TiSnP2N6 (Imm2) by HSE06 (remark: doubtful: it includes the strain energy of another functional's geometry) => TiPN3–SnPN3 mixing energy (Amm2 endmembers as reference) 17.00 meV atom⁻¹